First-principles data

| Formula | Space group | Method | Result | experimental value |
|---|---|---|---|---|
| lutetium sulfide (Lu2S3) | Pnma, No. 62 | r2SCAN+rVV10 | calculated density 7.39 g/cc; signed distance to the hull of all other phases (positive above) 27 meV per atom; cohesive energy (E_coh) 5.99 eV atom⁻¹ | Lu2S3 (rhombohedral, R-3c): density 6.26 g/cm³ (298 K) |
| Pt2PbSn | P-6m2 | r2SCAN meta-GGA | calculated density 13.99 g/cc; signed distance to the hull of all other phases (positive above) 25 meV per atom; cohesive energy (E_coh) 4.80 eV atom⁻¹; DOS at EF 0.39 per eV per atom | - |